* YGe (001) [Cmcm]/BaSrTi2O6 (100) [I4mm] [perovskite (110)] interface: r2SCAN+rVV10 with HSE06 band edges (remark: this method failed a lab check: a barrier's change between two metals on one substrate) electron barrier height 0.06 eV, hole barrier height 3.24 eV